GGA-PBEsol gives tetragonal SnZnAu2Sr (I-4m2, no. 119) a DOS near EF (about ±0.2 eV) of 0.502 states/eV per atom, a modulus of rigidity (Hill average) of 16.19 GPa, a Hill-averaged Young's modulus of 45.21 GPa, a second-order elastic constant C11 of 87.44 GPa, a second-order elastic constant C12 of 53.25 GPa and a second-order elastic constant C13 of 74.38 GPa.

HSE gives cubic CdCa3 (Pm-3m, no. 221) a DOS near EF (about ±0.2 eV) of 0.807 states/eV per atom.

r2SCAN+D3(BJ) gives trigonal Ga3Ti2Hf (P-3m1, no. 164) a DOS near EF (about ±0.2 eV) of 0.805 states/eV per atom.

optB88-vdW gives TiIrGe (P-6m2) (+0.75% uniaxial strain along [0001]) a DOS near EF (about ±0.2 eV) of 0.718 states/eV per atom, an avg. Fermi velocity vF of 3.934 10⁵ m/s, an elastic strain energy of 1.026 meV atom⁻¹ and a σ (uniaxial, tension positive) of 2.178 GPa.

PBEsol+SOC gives AgCoP (F-43m) a DOS near EF (about ±0.2 eV) of 0.833 states/eV per atom, a largest local magnetic moment (spin contribution) of 0.944 μ_B and a maximum on-site orbital magnetic moment (absolute value) of 0.071 μ_B.

rVV10 predicts that tetragonal Zn4YMg2 (I4/mmm, no. 139) has a DOS near EF (about ±0.2 eV) of 0.390 states/eV per atom.

HSE predicts that Zn2ScPd2 (C2/m) has a DOS near EF (about ±0.2 eV) of 0.290 states/eV per atom.

GGA-PBEsol gives trigonal AlGa2AsSb2 (P3m1, no. 156) (uniaxial strain ε = +2.25% along [0001]) a DOS near EF (about ±0.2 eV) of 0.035 states/eV per atom, an elastic strain energy of 4.244 meV atom⁻¹ and a σ (uniaxial, tension positive) of 2.256 GPa.

BLYP predicts that tetragonal platinum monogermanide (PtGe) (P4/nmm, no. 129) has a DOS near EF (about ±0.2 eV) of 0.288 states/eV per atom.

r²SCAN predicts that monoclinic LiSeSbS (Pm, no. 6) (lattice parameters set to LiSeAsS values) has a DOS near EF (about ±0.2 eV) of 0.034 states/eV per atom.

HSE gives CoPt4Ni (P4/mmm) (+2.25% uniaxial strain along [100]) a DOS near EF (about ±0.2 eV) of 0.350 states/eV per atom, a spin polarisation in the vicinity of the Fermi level of -14.80 %, a largest local magnetic moment (spin contribution) of 2.453 μ_B, an elastic strain energy of 6.672 meV atom⁻¹ and a σ (uniaxial, tension positive) of 6.319 GPa.

HSE03 gives VNb2C2 (R-3m) a DOS near EF (about ±0.2 eV) of 0.340 states/eV per atom.

vdW-DF3-opt2 predicts that hexagonal Ta2Hf (P6/mmm, no. 191) has a DOS near EF (about ±0.2 eV) of 1.304 states/eV per atom and an avg. Fermi velocity vF of 3.265 10⁵ m/s.

r²SCAN predicts that FePtAgNi5 (P4/mmm) has a DOS near EF (about ±0.2 eV) of 0.855 states/eV per atom, a spin polarisation in the vicinity of the Fermi level of -65.74 % and a largest local magnetic moment (spin contribution) of 3.183 μ_B.

BEEF-vdW predicts that tetragonal PbAlMn (I4mm, no. 107) (remark: doubtful: it relaxed to a cell whose proportions differ from the given one's by over 8%) has a DOS near EF (about ±0.2 eV) of 0.560 states/eV per atom, an avg. Fermi velocity vF of 5.646 10⁵ m/s, a spin polarisation in the vicinity of the Fermi level of -28.31 % and a largest local magnetic moment (spin contribution) of 3.490 μ_B.

r2SCAN+rVV10 gives SnPbSi2CGe3 (Cm) a DOS near EF (about ±0.2 eV) of 0.075 states/eV per atom.

HSEsol+SOC gives hexagonal RhW2C (P6_3/mmc, no. 194) a DOS near EF (about ±0.2 eV) of 0.410 states/eV per atom.

HSE gives TaTi2W2Mo (Amm2) a DOS near EF (about ±0.2 eV) of 0.651 states/eV per atom.

DFT-LDA gives LaPdAu2 (R3m) a DOS near EF (about ±0.2 eV) of 0.429 states/eV per atom and an avg. Fermi velocity vF of 5.070 10⁵ m/s.

GGA-PBEsol gives Sn3PbSi (R3m) (on the lattice of Sn3GeSi) a DOS near EF (about ±0.2 eV) of 0.125 states/eV per atom.

BEEF-vdW predicts that tetragonal GaPd6Nb (P4/mmm, no. 123) has a DOS near EF (about ±0.2 eV) of 0.311 states/eV per atom.

HSE03 predicts that orthorhombic MoTaB2 (Amm2, no. 38) has a DOS near EF (about ±0.2 eV) of 0.326 states/eV per atom and an avg. Fermi velocity vF of 6.596 10⁵ m/s.

optPBE-vdW gives B2 rhodium aluminide (Pm-3m, no. 221) (biaxially strained by -2% in the (111) plane) a DOS near EF (about ±0.2 eV) of 0.317 states/eV per atom, an avg. Fermi velocity vF of 5.177 10⁵ m/s, an elastic strain energy of 12.66 meV atom⁻¹ and an average in-plane stress (tensile positive) of -7.583 GPa.

DFT-LDA predicts that monoclinic VHfCa2N4 (P2/m, no. 10) has a DOS near EF (about ±0.2 eV) of 0.400 states/eV per atom.